Task: estimate the r2SCAN+U result for RbLuFeO3 [Cmcm].
Answer: Rb 4p electron count per atom (filled states) 6.0, centroid of the occupied Rb 4p PDOS (E$_{VBM}$ = 0) -11.53 eV, Lu 5d electron count per atom (filled states) 1.3, centroid of the occupied Lu 5d PDOS (E$_{VBM}$ = 0) -4.13 eV, Lu 4f electron count per atom (filled states) 14 and centroid of the occupied Lu 4f PDOS (E$_{VBM}$ = 0) -3.54 eV

Task: estimate the r2SCAN result for Ta$_2$Nb$_5$Al [I4/mmm].
Answer: Ta 5d electron count per atom (filled states) 3.9, occupied Ta 5d band center relative to the Fermi level -1.78 eV, Nb 4d electron count per atom (filled states) 4.3, occupied Nb 4d band center relative to the Fermi level -1.77 eV, Al 3p electron count per atom (filled states) 2.3 and occupied Al 3p band center relative to the Fermi level -2.53 eV

Task: estimate the r2SCAN result for CuRhVS4 [Imma].
Answer: S 3p electron count per atom (filled states) 4.6 and occupied S 3p band center relative to the Fermi level -3.77 eV

Q: What does r2SCAN give for BaSrPdO$_4$ [I4mm]?
A: The Ba 5p electron count per atom (filled states) is 5.9, the occupied Ba 5p band center relative to the Fermi level is -10.74 eV, the Pd 4d electron count per atom (filled states) is 7.9, the occupied Pd 4d band center relative to the Fermi level is -3.69 eV, the O 2p electron count per atom (filled states) is 5.1 and the occupied O 2p band center relative to the Fermi level is -1.95 eV.

Q: What does r2SCAN+U give for Bi2CoPtO8 [Cmmm]?
A: The Bi 6s electron count per atom (filled states) is 1.1, the occupied Bi 6s band center relative to the Fermi level is -9.89 eV, the Bi 6p electron count per atom (filled states) is 1.1, the occupied Bi 6p band center relative to the Fermi level is -5.21 eV, the Co 3d electron count per atom (filled states) is 7.1 and the occupied Co 3d band center relative to the Fermi level is -2.90 eV.

Q: What does r2SCAN+U give for Cs$_2$CaPu$_3$O$_{12}$ [P-1]?
A: The Cs 5p electron count per atom (filled states) is 5.9, the centroid of the occupied Cs 5p PDOS (E$_{VBM}$ = 0) is -7.20 eV, the Pu 6d electron count per atom (filled states) is 1.6, the centroid of the occupied Pu 6d PDOS (E$_{VBM}$ = 0) is -3.72 eV, the Pu 5f electron count per atom (filled states) is 4.8 and the centroid of the occupied Pu 5f PDOS (E$_{VBM}$ = 0) is -2.19 eV.

Task: estimate the r2SCAN result for Na3BS3 [C2/c].
Answer: B 2p electron count per atom (filled states) 2.3, S 3p electron count per atom (filled states) 4.9 and centroid of the occupied S 3p PDOS (E$_{VBM}$ = 0) -1.93 eV

Q: What does r2SCAN give for WPd$_6$Zn [P4/mmm]?
A: The W 5d electron count per atom (filled states) is 4.7, the occupied W 5d band center relative to the Fermi level is -3.70 eV, the Pd 4d electron count per atom (filled states) is 9.3, the occupied Pd 4d band center relative to the Fermi level is -3.38 eV, the Zn 3d electron count per atom (filled states) is 10 and the occupied Zn 3d band center relative to the Fermi level is -7.27 eV.

Task: estimate the r2SCAN result for Ba$_3$Co(CN)$_3$ [P6$_3$/m].
Answer: N 2p electron count per atom (filled states) 4.0 and centroid of the occupied N 2p PDOS (E$_{VBM}$ = 0) -5.13 eV

Task: estimate the r2SCAN result for La$_6$Co$_2$In [C2/m].
Answer: In 5s electron count per atom (filled states) 1.3, occupied In 5s band center relative to the Fermi level -5.18 eV, In 5p electron count per atom (filled states) 2.2 and occupied In 5p band center relative to the Fermi level -1.12 eV

Task: estimate the r2SCAN+rVV10 result for La3IrSb [Pnma].
Answer: La 5d electron count per atom (filled states) 2.1, occupied La 5d band center relative to the Fermi level -2.18 eV, La 4f electron count per atom (filled states) 0.2, occupied La 4f band center relative to the Fermi level -2.09 eV, Ir 5d electron count per atom (filled states) 8.0 and occupied Ir 5d band center relative to the Fermi level -2.75 eV

Q: What does r2SCAN give for Rb$_3$K$_2$ReO$_6$ [C2/m]?
A: The Rb 4p electron count per atom (filled states) is 5.9, the centroid of the occupied Rb 4p PDOS (E$_{VBM}$ = 0) is -10.20 eV, the K 3p electron count per atom (filled states) is 6.0, the centroid of the occupied K 3p PDOS (E$_{VBM}$ = 0) is -12.09 eV, the Re 5d electron count per atom (filled states) is 3.8 and the centroid of the occupied Re 5d PDOS (E$_{VBM}$ = 0) is -4.17 eV.